- α-Sn [Fd-3m], neutral F interstitial, 32-atom cell: PBE maximum host-atom displacement Δr<sub>max</sub> 0.411 Å
- rock-salt scandium monosulphide, (001) face, film thickness 12.9 Å: PBEsol γ<sub>surf</sub> 0.6 J/m²